Gd1 O1 Sb1 Zn1 [P4/nmm, No. 129] was studied in r2SCAN, where its electron DOS mass m$_{de}$ equals 0.59 m₀, its effective conduction band density of states (300 K) equals 1.1e+19 cm⁻³, its E(next same-spin CB) − E(lowest CB) equals 0.00 eV, its hole mass equals 0.33 m₀, its hole density-of-states effective mass equals 2.4 m₀ and its effective density of states in the valence band at 300 K equals 9.1e+19 cm⁻³.
Ac2 O6 Ti1 V1 [P2$_1$/c, No. 14] was studied in HSE06, where its calculated E$_g$ equals 1.6 eV.